Computed values

We ran r²SCAN+rVV10 on the etch step SF4(g) → F (on 1 Ge) + SF3 (on 1 Ge) (SF4 breaking its S-F bond) on bare Ge(111), with adatoms and rest atoms (2×2) (1.66 nm² cell) and found that its zero-point vibrational energy (ZPVE) correction to the barrier height from the adsorbed state is -0.02 eV, its change in zero-point energy from the separated reactants to the transition state is -0.02 eV, its ΔZPE_ads (before reaction) is 0 eV and its ΔZPE_rxn (separated reactants → product) is -0.03 eV.
When the reaction O-SnBr3* + H2O → O-SnBr2(OH)* + HBr (co-reactant's ligand exchange; following O-H* + SnBr4 → O-SnBr3* + HBr; the grafted Sn is bonded to one O of the surface) on (101)-oriented alpha-cristobalite SiO<sub>2</sub> with a silanol number of 4.9 OH/nm2 (all single silanols) (1.63 nm² supercell) is calculated with r²SCAN+rVV10, the ZPE contribution to E<sub>a</sub> (from the adsorbed state) is -0.15 eV, the ZPE(TS) − ZPE(separated reactants) is -0.01 eV, the ΔE<sub>ZPE</sub> for reactant adsorption before reaction is 0.14 eV and the zero-point energy correction to the reaction energy (separated reactants to separated products) is -0.04 eV.
When the etch step (*N)(*O)2Si(NH2) + HF(g) + H2O(g) → (*N)(*O)2SiF + H2O(g) + NH3(g) (HF replacing NH2, with H2O as the proton's relay) on amorphous Si2N2O with 1.7 NH2, 3.4 OH and 3.4 NH per nm² (at the Si that starts bonded to O at 1.63, O at 1.64, N at 1.71 and N at 1.72 Å, whose 1.71 Å bond breaks, 1.18 nm² cell) is calculated with r²SCAN+rVV10 (remark: one patch of a glass that a learned potential made; one site of one small amorphous model; the surface is metastable, as it has a lower form), the zero-point vibrational energy (ZPVE) correction to the barrier height from the adsorbed state is 0.04 eV and the zero-point vibrational energy (ZPVE) correction to the coadsorption energy of the two unreacted molecules is 0.17 eV.
When the reaction O-H* + SiH3(NiPr2) → O-SiH3* + HNiPr2 (first ligand exchange) on TiN(111), with a full layer of O in the places of the next N, and H on one O in three (0.93 nm² cell) is calculated with r²SCAN+rVV10, the ZPE(TS) − ZPE(adsorbed state) is 0.07 eV, the ZPE correction to the apparent activation barrier, measured from the separated reactants is 0.07 eV, the ΔE<sub>ZPE</sub> of adsorption, prior to reaction is 0.00 eV and the zero-point energy correction to the reaction energy from the separated reactants to the separated products is 0.03 eV.
When the reaction MeOH → OMe* + H* (dissociative adsorption) on bare monoclinic WO<sub>3</sub>(001) (1.08 nm² surface cell) is calculated with r²SCAN+rVV10 (remark: the saddle may be that of another motion), the ZPE(TS) − ZPE(adsorbed state) is -0.07 eV and the ZPE correction to the apparent activation barrier, measured from the separated reactants is 0.03 eV.
When the reaction N-H* + SiMe2Cl2 → N-SiMe2Cl* + HCl (first ligand exchange) on β-Si3N4(0001) with 6.0 NH2 and 6.0 NH per nm² (1.50 nm² cell) is calculated with r²SCAN+rVV10, the ZPE contribution to E<sub>a</sub> (from the adsorbed state) is 0.03 eV, the ZPE(TS) − ZPE(separated reactants) is 0.07 eV and the ΔE<sub>ZPE</sub> for reactant adsorption before reaction is 0.03 eV.
When the ligand transfer F* + AlCl3 → Cl* + AlFCl2, which hands Cl to the added Zr atom (originally bonded to 6 F) on β-ZrF<sub>4</sub>(100) with one extra ZrF<sub>4</sub> unit (1.54 nm² surface cell) is calculated with r²SCAN+rVV10, the ΔE<sub>ZPE</sub> for the barrier measured from the adsorbed state is 0.01 eV, the zero-point vibrational energy correction to the TS energy, with separated reactants as the zero of energy is 0.06 eV, the zero-point vibrational energy correction to the adsorption energy before reaction is 0.05 eV and the zero-point energy correction to the reaction energy, from separated reactants to separated products is 0.00 eV.
When the reaction NH3 → NH2* + H* (dissociative adsorption) on bare Cu(110) facet (1.08 nm² surface cell) is calculated with r²SCAN+rVV10, the ZPE(TS) − ZPE(adsorbed state) is -0.18 eV, the ZPE correction to the apparent activation barrier, measured from the separated reactants is -0.09 eV, the ΔE<sub>ZPE</sub> of adsorption, prior to reaction is 0.10 eV and the change in zero-point energy from the separated reactants to the product is -0.06 eV.
When the etch step (*Ge)(*Si)Ge(OH)2 + H2O(g) + H2O(g) → (*Si)Ge(OH)3 + *GeH + H2O(g) (H2O breaking the Ge-Ge back bond, with a second H2O as the proton's relay; once the site has reacted with 1 H2O) on H-terminated Si<sub>0.5</sub>Ge<sub>0.5</sub>(100)-(2×1) with one H per dimer atom (reactive Ge, pre-reaction bond lengths O 1.79, O 1.80, Si 2.40, Ge 2.44 Å, 2.44 Å bond broken, 1.22 nm² supercell) is calculated with r²SCAN+rVV10 (remark: one random arrangement of the alloy), the zero-point vibrational energy (ZPVE) correction to the barrier height from the adsorbed state is -0.15 eV, the change in zero-point energy from the separated reactants to the transition state is 0.06 eV, the zero-point vibrational energy (ZPVE) correction to the coadsorption energy of the two unreacted molecules is 0.21 eV and the zero-point energy correction to the reaction energy from separated reactants to separated products is 0.00 eV.
We ran r²SCAN+rVV10 on the ligand transfer F* + Si(CH3)3(NMe2) → NMe2* + SiF(CH3)3, which hands NMe2 to a top Mg atom (originally bonded to 5 F) on (110) surface of MgF<sub>2</sub> (1.58 nm² surface cell) and found that its ΔE<sub>ZPE</sub> for the barrier measured from the adsorbed state is -0.02 eV, its zero-point vibrational energy correction to the TS energy, with separated reactants as the zero of energy is -0.04 eV, its zero-point vibrational energy correction to the adsorption energy before reaction is -0.02 eV and its zero-point energy correction to the reaction energy, from separated reactants to separated products is -0.02 eV.
When the reaction SiH(NMe2)3 → SiH(NMe2)2* + NMe2* (dissociative adsorption) on bare Si(100)-p(2×2) with asymmetric dimers (1.18 nm² supercell) is calculated with r²SCAN+rVV10, the ZPE contribution to E<sub>a</sub> (from the adsorbed state) is -0.09 eV, the ZPE(TS) − ZPE(separated reactants) is -0.05 eV and the ΔE<sub>ZPE</sub> for reactant adsorption before reaction is 0.05 eV.
We ran r²SCAN+rVV10 on the ligand transfer Cl* + HI → I* + HCl, which hands I to a top La atom (originally bonded to 8 Cl) on (10-10) surface of LaCl<sub>3</sub> (1.96 nm² surface cell) (remark: the saddle covers only part of the step; the saddle may be that of another motion) and found that its ΔE<sub>ZPE</sub> for the barrier measured from the adsorbed state is -0.03 eV and its zero-point vibrational energy correction to the TS energy, with separated reactants as the zero of energy is 0.00 eV.
When the reaction O-H* + MgCp2 → O-Mg(C5H5)* + CpH (first ligand exchange) on hydroxylated w-ZnO(10-10) (3.0 terminal OH, 3.0 bridging OH and 3.0 H<sub>2</sub>O per nm²) (1.34 nm² surface cell) is calculated with r²SCAN+rVV10 (remark: other bonds change too), the ZPE(TS) − ZPE(adsorbed state) is -0.11 eV, the ZPE correction to the apparent activation barrier, measured from the separated reactants is -0.15 eV, the ΔE<sub>ZPE</sub> of adsorption, prior to reaction is -0.04 eV and the zero-point energy correction to the reaction energy from the separated reactants to the separated products is -0.04 eV.
When the reaction CCTBA → CO* + C11H10Co2O5* (dissociative adsorption) on bare Ta(110) facet (1.23 nm² surface cell) is calculated with r²SCAN+rVV10, the ZPE(TS) − ZPE(adsorbed state) is -0.01 eV, the ZPE correction to the apparent activation barrier, measured from the separated reactants is -0.11 eV, the ΔE<sub>ZPE</sub> of adsorption, prior to reaction is -0.10 eV and the change in zero-point energy from the separated reactants to the product is -0.10 eV.
When the reaction B(C2H5)3(g) + NH2* → NH(B(C2H5)2)* + C2H6(g) (exchange with a surface group; the two bonds swap partners) at a surface In atom on H-terminated InN(0001) apart from the reaction site (three-quarters of the surface atoms H-terminated, an adjacent In among them, A = 1.30 nm² per cell) is calculated with r²SCAN+rVV10 (remark: the surface rearranged as it relaxed), the ΔZPE of the activation barrier (from an intermediate) is -0.14 eV, the ZPE correction to the apparent activation barrier, measured from the separated reactants is -0.10 eV, the ΔE<sub>ZPE</sub> of adsorption, prior to reaction is 0.05 eV and the zero-point energy correction to the reaction energy from the separated reactants to the separated products is -0.03 eV.
When the reaction PH3(g) → PH2* + H* (dissociative adsorption; PH2 goes to the Ga atom and H to the Sb atom) at two bonded surface atoms (bare Ga and bare Sb) on clean (110) face of GaAs (1.35 nm² surface cell) is calculated with r²SCAN+rVV10, the ZPE(TS) − ZPE(adsorbed state) is -0.12 eV, the ZPE correction to the apparent activation barrier, measured from the separated reactants is -0.05 eV, the ΔE<sub>ZPE</sub> of adsorption, prior to reaction is 0.07 eV and the change in zero-point energy from the separated reactants to the product is 0.00 eV.